{"formula": "sanmartinite (ZnWO4)", "case": "neutral V(W) center, W-rich limit", "xc": "r2SCAN meta-GGA", "unrelaxed formation energy [eV]": 18.68}
{"formula": "Gd2Si2O7", "sg": "P2_1/c", "case": "neutral V(Si) center, 4e (0.21, 0.58, 0.39), Si-rich environment", "xc": "r2SCAN meta-GGA", "unrelaxed formation energy [eV]": 14.91, "change of net moment [μB]": 2}
{"formula": "AlRuO4", "sg": "P2_1/c", "case": "neutral V(Ru) center, Ru-rich limit", "xc": "r2SCAN meta-GGA", "unrelaxed formation energy [eV]": 10.29}
{"formula": "Ba2HoRuO6", "sg": "Fm-3m", "case": "neutral Ru vacancy, Ru-rich", "xc": "r2SCAN meta-GGA", "unrelaxed formation energy [eV]": 12.70}
{"formula": "SrRu2Ge2", "sg": "I4/mmm", "case": "neutral Ge vacancy, Ge-rich", "xc": "r2SCAN meta-GGA", "unrelaxed formation energy [eV]": 4.69}
{"formula": "Pt2Sc2O7", "sg": "Fd-3m", "case": "neutral V(Pt) center, Pt-rich limit", "xc": "r2SCAN meta-GGA", "unrelaxed formation energy [eV]": 8.00}
{"formula": "Hf3NbO", "sg": "Pm-3m", "case": "neutral V(Nb) center, Nb-rich limit", "xc": "r2SCAN meta-GGA", "unrelaxed formation energy [eV]": 3.17}
{"formula": "MnGaGe", "sg": "P4/nmm", "case": "neutral V(Ge) center, Ge-rich limit", "xc": "r2SCAN meta-GGA", "unrelaxed formation energy [eV]": 1.82}
{"formula": "ordered Hf0.5Ti0.5O2", "sg": "P1", "case": "neutral V(Ti) center, 1a position, fractional coordinates 0.0, 0.38, 0.24, titanium-rich environment", "xc": "r2SCAN meta-GGA", "unrelaxed formation energy [eV]": 17.53, "change of net moment [μB]": 2}
{"formula": "Nb2Rh4Zn3", "sg": "C2/m", "case": "neutral Nb vacancy, Nb-rich", "xc": "r2SCAN meta-GGA", "unrelaxed formation energy [eV]": 3.12}
{"formula": "YPt5Al2", "sg": "I4/mmm", "case": "neutral Y vacancy, Y-rich", "xc": "r2SCAN meta-GGA", "unrelaxed formation energy [eV]": 5.15}
{"formula": "Sr3ZnPtO6", "sg": "R-3c", "case": "neutral Pt vacancy, Pt-rich", "xc": "r2SCAN meta-GGA", "unrelaxed formation energy [eV]": 7.64}
{"formula": "Ag2CdSiSe4", "sg": "I-42m", "case": "neutral V(Cd) center, Cd-rich limit", "xc": "r2SCAN+rVV10", "unrelaxed formation energy [eV]": 2.90}
{"formula": "C2H10Ce2F10N2", "sg": "C2/c", "case": "neutral V(H) center, 8f site at (0.06, 0.02, 0.64), H-rich conditions", "xc": "r2SCAN+rVV10", "unrelaxed formation energy [eV]": 2.56}
{"formula": "Fe3Al2Ge", "sg": "P6_3/mmc", "case": "neutral V(Al) center, Al-rich limit", "xc": "r2SCAN meta-GGA", "unrelaxed formation energy [eV]": 2.94}
{"formula": "Sc4Ru7Ge6", "sg": "Im-3m", "case": "neutral V(Sc) center, Sc-rich limit", "xc": "r2SCAN meta-GGA", "unrelaxed formation energy [eV]": 4.86}